Calculated properties

MgVSbO<sub>6</sub> (Cm)
functional: PET-OMAD-S (machine-learned potential)
remark: doubtful: the cell and its end members may not have kept one structure
ΔH<sub>mix</sub> relative to MgV<sub>2</sub>O<sub>6</sub> (C2/m) and MgSb<sub>2</sub>O<sub>6</sub> (C2/m): 31.67 meV/atom